Simulation summary

Compound & Case & Functional & Remark & Result \\
\hline
chlorine substituting for oxygen in amorphous InGaZnO$_4$ & at an O site originally bonded to Zn at 1.97 Å, In at 2.06 Å, In at 2.20 Å, In at 2.21 Å & DD-PBE0 & a learned potential made the glass; not checked against measurements; one site in one model & E$_c$ − ε(+1/-1) -0.01 eV \\
amorphous SiO$_2$ surface bearing 4.1 OH groups per nm² & reaction O-H* + Hf(MeCp)2Me(OMe) → O-Hf(MeCp)2(OMe)* + CH4 (Hf(MeCp)2Me(OMe) = methoxo(methyl)bis(methylcyclopentadienyl)hafnium) at a full inhibitor layer of trimethoxy(propyl)silane (bound by Si(nPr)(OMe)3 + H* → SiC5H13O2* + CH4O; 2.8 per nm²), less one molecule per cell,, 1.45 nm² cell & optB88-vdW//r2SCAN+rVV10 & not checked against measurements; a spectator ligand has slipped on or left its metal; one patch of a glass that a learned potential made; the slab has a lower form & reaction energy to the adsorbed products, relative to the separated reactants -1.90 eV \\